clean α-Al<sub>2</sub>O<sub>3</sub>(0001) surface, ordered monolayer of the thiol C11H25NS (R-SH → RS* + H*, R = 11-aminoundecyl, H* on a surface anion), 2-molecule cell, 3.41 molecules/nm² by rev-vdW-DF2 (remark: not checked against measurements) -> per-molecule reaction energy ΔE<sub>r</sub> (from the uncoated surface and gaseous reactant, ΔE<sub>r</sub> < 0 favorable) -2.33 eV, monolayer formation energy per unit area from the uncoated surface and the gas (negative if favourable) -7.9 eV/nm²